Calculated properties

lithium magnesium selenide (Li₂MgSe₂) (space group #137), bands: hse06, direction: fastest, kelvin: 300, field: 100, length: 50 | ensemble Monte Carlo (on r2SCAN's valleys corrected by HSE06) | electron mobility along the field by Monte Carlo: 180 cm²/(V s)
BeS₃Si (space group #20), bands: hse06, direction: fastest, kelvin: 300, field: 20, length: 50 | ensemble Monte Carlo (on r2SCAN's valleys corrected by HSE06) | electron mobility along the field by Monte Carlo: 360 cm²/(V s)